rhombohedral DyInCu3Au (space group R3m) was studied in LDA+U, where its calculated band gap equals 0.00 eV.
Within SevenNet-l3i5 (machine-learned potential), tetragonal Ba6SiGeO2 (space group P4/mmm) is found to have a shear modulus (Hill average) of 15.94 GPa, a Young's modulus (Hill average) of 42.05 GPa, an elastic constant C11 of 62.84 GPa, an elastic constant C12 of 26.57 GPa, an elastic constant C13 of 26.64 GPa and an elastic constant C33 of 63.07 GPa.
rhombohedral HgAg4As2 (space group R-3m) was studied in r2SCAN meta-GGA, where its density equals 9.649 g/cm³, its mean distance to the nearest neighbour equals 2.744 Å, its lattice constant a equals 4.674 Å, its lattice constant c equals 21.34 Å and its mean distance from the Hg site to its 14 nearest neighbours equals 3.192 Å.
Within DFT-LDA, Co2Ag2Cu3 (space group R3m) (at 9 GPa) is found to have a density of states within about 0.2 eV of the Fermi level of 0.803 states/eV per atom, a spin polarisation near the Fermi level of -59.63 % and a largest spin moment on one atom of 1.479 μB.
monoclinic LaZr7Si8 (space group Cm) was studied in PET-OMAD-S (machine-learned potential), where its volume equals 18.1 Å³ per atom.
FeNi6Cu (space group P4/mmm) was studied in HSE06 hybrid DFT (remark: doubtful), where its formation energy equals -0.12 eV per atom.
Within PET-OMat-S (machine-learned potential), tetragonal FeNi2Pd2Cu3 (space group P4mm) is found to have an elastic constant C44 of 101.8 GPa, a Poisson's ratio (Hill average) of 0.348, a longitudinal speed of sound in a polycrystal of 4.904 km/s, a transverse speed of sound in a polycrystal of 2.367 km/s and an elastic Debye temperature of 341.3 K.
hexachlorobenzene (C6Cl6) (+1% biaxial strain in the (100) plane) was studied in DD-PBE0, where its calculated smallest direct gap equals 6.145 eV.
Within GW (G₀W₀@r2SCAN), rhombohedral CdIn2SiO6 (space group R3) (+4.5% uniaxial strain along [0001]) is found to have a calculated band gap of 2.65 eV.
monoclinic MnFeCo16 (space group C2/m) was studied in r2SCAN meta-GGA, where its density of states within about 0.4 eV of the Fermi level equals 0.697 states/eV per atom, its spin polarisation near the Fermi level equals -62.97 % and its largest spin moment on one atom equals 3.516 μB.
tetragonal VNO5 (space group P4/nmm) was studied in HSE06+D3, where its density equals 3.270 g/cm³, its mean distance to the nearest neighbour equals 1.411 Å, its lattice constant a equals 5.827 Å, its lattice constant c equals 4.335 Å and its mean distance from the N site to its 4 nearest neighbours equals 1.356 Å.
monoclinic SnGe4S2Te3 (space group Cm) was studied in mBEEF (remark: doubtful: it includes the strain energy of another functional's geometry), where its formation energy equals -0.07 eV per atom.
Within mTASK, MgC2 (space group P42/mnm) (-0.75% biaxial strain in the (110) plane) (remark: doubtful) is found to have a hole mass (harmonic mean over directions) of 1.332 m_e.
Within DFT (PBEsol), cubic LiScRhSb (space group F-43m) is found to have a formation energy of -0.89 eV per atom.
Within HSE06 hybrid DFT, tetragonal Au5AgSb (space group P4/mmm) (-1.5% biaxial strain in the (100) plane) is found to have a density of states within about 0.2 eV of the Fermi level of 0.320 states/eV per atom.
Within DFT (PBEsol), trigonal Sr2In6Sn (space group P-3m1) is found to have a lowest optical phonon at the zone centre (negative if imaginary) of 39.13 cm⁻¹.
tetragonal SnGe4Se3Te2 (space group I4mm) (+2% biaxial strain in the (110) plane, other dimensions held) was studied in r2SCAN meta-GGA, where its hole mass (harmonic mean over directions) equals 0.141 m_e, its energy relative to the unstrained cell equals 6.697 meV/atom and its mean in-plane stress, positive in tension equals 2.067 GPa.
Within MS0, TiNbMo2O6 (space group R3) is found to have a net magnetic moment of 0.30 μB per atom.
rhombohedral ZrV2NiSi2 (space group R-3m) was studied in DFT (PBEsol), where its formation energy equals -0.11 eV per atom.
Experimentally, unstrained Mg2Ge (Fm-3m) has a band gap of 0.53 eV (300 K, indirect). antifluorite Mg2Ge (+2% biaxial strain in the (111) plane, other dimensions held) was studied in MN12-SX, where its calculated band gap equals 0.66 eV.
Within HSE06 hybrid DFT, TaCoSi (space group F-43m) is found to have a calculated smallest direct gap of 2.269 eV.
A freestanding sheet of Sn2SeTe was studied in DFT-LDA, where its hole mass (harmonic mean over directions) equals 0.086 m_e.
Within DFT (PBEsol), orthorhombic Au6PbBi (space group Pmm2) (on the lattice of Au6GaBi) is found to have a mean distance to the nearest neighbour of 2.778 Å and a mean distance from the Pb site to its 12 nearest neighbours of 3.049 Å.
trigonal In5AlP4Bi2 (space group P3m1) was studied in rVV10, where its density of states within about 0.4 eV of the Fermi level equals 0.209 states/eV per atom.